DFT results

| Compound | Space group | System | Theory | Remark | Result |
|---|---|---|---|---|---|
| polar orthorhombic HfO2 | No. 29 | In atom occupying a Hf lattice site | DFT (r2SCAN) | - | unpaired electron number in the q = +1 state 0.0; unpaired electron number in the q = 0 state 1; unpaired electron number in the q = -1 state 0.0 |
| 2×1-reconstructed Si(100) with both atoms of each dimer terminated by one H apiece | - | reaction Hacac → acac* + H* (by O-H scission, opening one of the surface's Si-Si bonds; Hacac = acetylacetone (enol)), 1.18 nm² cell | optB88-vdW//r²SCAN+rVV10 | r2SCAN+rVV10 missed its lab check on barriers; the saddle may be that of another motion | ΔE‡ (from the adsorbed state) 1.27 eV; ΔETS (vs. separated reactants) 0.75 eV |
| elementary step CCN* + * → C2* + N* on Rh(211) | - | - | optB88-vdW//rev-vdW-DF2 | the same calculation in rev-vdW-DF2 missed its lab check | forward barrier Ea,fwd, referenced to the adsorbed reactant 1.63 eV |
| pseudomorphic Os overlayer on Au(110) | - | - | RPBE | the same calculation in r2SCAN+rVV10 missed its lab check on wetting; includes a change of the substrate itself | energy change per atom on transferring metal from its unstrained bulk to monolayer 1 (negative when it wets) 3.06 eV; energy per atom to add ML 2, referenced to strain-free bulk metal 0.16 eV; difference in surface energy between the 1 ML-covered and clean substrate, film atoms referenced to the bulk metal 3.93 J/m2; Eb per atom at 1 ML vs. free atoms (positive = bound) 4.54 eV; overlayer-to-subsurface energy difference per atom, E_sub − E_surf, for the first ML capped by one substrate layer -0.56 eV |
| 2H-MoSe2 | - | interstitial O atom | DD-RSH-CAM | - | distance between O and its nearest neighbor Mo in the -1 charge state 1.98 Å |
| an adlayer of atomic F on Si-terminated NiSi2(111) | - | 1.15 nm² cell | rev-vdW-DF2 | not checked against measurements; the surface itself rearranges; at best metastable in rev-vdW-DF2; may be far too high, as forms that rebuild the surface were set aside | mean reaction energy per adsorbate for forming the adlayer from F2(g), at 15.6 nm⁻² -3.80 eV |
| gas-phase reaction Ti(SiMe3)Cl3 → TiCl3 + SiMe3 | - | - | a collision-limit estimate on CCSD(T)//PBE0-D3(BJ) | not checked against measurements | maximum possible log10 k∞ at 200 °C, k∞ in s⁻¹ -2.6; maximum possible log10 k∞ at 300 °C, k∞ in s⁻¹ 1.2; maximum possible log10 k∞ at 400 °C, k∞ in s⁻¹ 3.9 |
| clean NiAl(110) surface | - | surface Al atom (bonded to 6 Ni and 4 Al, and to Cl of the adsorbate; level with the adsorbate-free surface's top heavy atom) beside reacted SiMeCl3 (split into CH3Cl2Si (on Ni) and Cl (on Al and Ni)), coverage 1.08 per nm² | PBEsol ΔSCF on r²SCAN+rVV10 geometries | its lab check passed, but had no case like this; other products may be lower | Al 2p3/2 relative binding energy (substrate line set to zero) 0.49 eV |
| rutile SnO2 | P42/mnm | vacancy on Sn's site, charge -4, no free-carrier scattering, averaged over directions | PBEsol (partly with r²SCAN force constants) + T-matrix and Boltzmann transport | the same calculation in r2SCAN missed its lab check on dopants that give free carriers; the defect's scattering is probably a little low; the change in the bonds probably reaches beyond the atoms calculated; a lower structure may have been missed; this charge state may not be the stable one | κ_lat(300 K) at a defect concentration of 1×10¹⁷ cm⁻³ 38.3 W/m·K; κL at 300 K with 1 × 10¹⁸ defects/cm³ 37.8 W/m·K; κL at 300 K with 1 × 10¹⁹ defects/cm³ 34.0 W/m·K; lattice thermal conductivity κL (300 K, 1e20 defects/cm³) 20.0 W/m·K; phonon heat conductivity for 1 × 10²¹ defects per cubic centimeter at 300 K 7.12 W/m·K |
| gas-phase dissociative electron attachment e⁻ + Ge(SiMe3)Cl3 → GeCl3 + SiMe3⁻ | - | - | PBE0-D3(BJ)//ωB97X-D3(BJ) | not checked against measurements | reaction threshold energy from thermochemistry at 0 K 2.61 eV |
| H2Se on hydroxylated monoclinic ZrO2(-111) with 4.5 bridging OH per nm² | - | coverage 0.75 per nm², intact | HSE06-D3//r²SCAN+rVV10 | not checked against measurements; at best metastable, as a reacted form is lower in r2SCAN+rVV10 | binding energy to the surface (negative if bound) -0.79 eV |
| aqueous Si-O scission with NH2O⁻ as the etching species (Si(OH)2F-OSiH3 cluster for SiO2) | - | 3 further explicit waters, etchant at 1 mol/L, associative path | PBE0-D3(BJ)/SMD//B3LYP-D4 | this method missed its lab check | ΔGRC relative to isolated reactants (T = 25 °C) -43.3 kJ/mol; Gibbs free energy of the first transition state (Si-O bond formation) relative to the separated reactants at 25 °C -0.8 kJ/mol; ΔG(INT) vs. separated reactants (adduct, 25 °C) -25.2 kJ/mol; relative free energy of TS2 at 25 °C (Si-O cleavage, separated reactants taken as zero) 26.5 kJ/mol; G_rel of the product complex (25 °C, reference: infinitely separated reactants) -19.9 kJ/mol |
| one Re atom on free-standing pristine monolayer 1T-TiS2 | - | where it lands | r²SCAN+rVV10 | - | net Bader charge of Re 0.56 e; Re magnetic moment (Hirshfeld) 0.44 μ_B; N↑ − N↓ 0.98 μ_B; closest Re–S distance 2.22 Å; closest Re–Ti distance 2.72 Å |
| pristine Cu(111) | - | S atom (bonded to H and C, and to Cu of the surface) of intact adsorbed EtSH, coverage 1.14 per nm² | RPBE ΔSCF on r²SCAN+rVV10 geometries | not checked against measurements | core-level S 2p3/2 binding-energy shift (relative to S bonded to H and C in gaseous EtSH, after adding the adsorbate-free surface's work function) -0.95 eV |
| the reaction SiI3N(CH3)2* → SiI2N(CH3)2* + I* on Si-terminated C54-TiSi2(111) | - | - | harmonic transition-state theory on RPBE//rev-vdW-DF2 | - | common logarithm of the rate constant of the back reaction in s⁻¹ per site, at 300 °C and unit coverages 0.0; log10 of the probability of reaction per surface impingement from the gas at 300 °C -14.5 |
| a free-standing (101) film of 5 cation layers cut from tetragonal (P42/nmc) Hf0.5Zr0.5O2 | - | indexed on a 3.6 × 3.6 × 5.2 Å cell, Hf and Zr in alternate planes, at +3% biaxial strain, bare | one-shot HSE06 on r²SCAN+rVV10 orbitals and geometries | not checked against measurements; it may have no barrier to the lower form; only metastable; the k-mesh can miss a band edge | electron affinity from the bulk CBM at the positive polar surface 2.11 eV; bulk-based EA of the negatively polarized surface 2.22 eV |